Computed values

compound, symmetry, functional, remark, net magnetic moment [μB per atom]
millerite (NiS), R3m, PBE+U, -, 0.27
orthorhombic barium holmium copper oxide BaHo2CuO5, "Pnma, orthorhombic", r²SCAN, in its own antiferromagnetic order; 4f moments left out, 0.00